Simulation summary

PBEsol on rescaled r2SCAN geometries gives a suspended (110)-oriented film, 1.17 nm in thickness, of Nb in Im3̄m (5 layers of atoms, upper face decorated with ordered oxygen adatoms (6.4 nm⁻²), J ∥ [001], T = 300 K) (remark: not checked against measurements) a ballistic conductance per width of 20.0 G₀/nm, a ballistic conductance per cross-sectional area of 1.33 ×10¹⁵ S/m², a ratio to the bulk's ballistic conductance per area of 0.675, a ratio to the bulk's conductivity (at the same constant relaxation time) of 0.517 and a ratio to the clean film's ballistic conductance (along the same crystal direction) of 0.797.